{"compound": "cuprite cuprous oxide", "system": "neutral Cu vacancy (VCu), 24-site supercell, μ_O at the O-rich limit", "method": "LDA", "remark": "doubtful: it includes the strain energy of another functional's geometry", "E_f [eV]": 0.09}
{"compound": "GeSi7", "space_group": "Amm2", "system": "In substituting for Ge, 1 in 4", "method": "SevenNet-l3i5 (machine-learned potential)", "substitution energy [eV]": 0.96}
{"compound": "monoclinic NbWSn2S8", "space_group": "Cm", "system": "sheet, N = 2 layers", "method": "PBE+D3(BJ)", "electronic density of states near the Fermi level (within about 0.2 eV) [states/eV per atom]": 0.379}
{"compound": "NiSi", "system": "(001) film, about 11 Å thick, with Co for the outermost Ni", "method": "PBEsol", "mean nearest-neighbour distance [Å]": 2.247, "thickness d from the bottommost to the topmost atom [Å]": 9.380, "distance from a substituted site to the nearest host atom in the film [Å]": 2.213}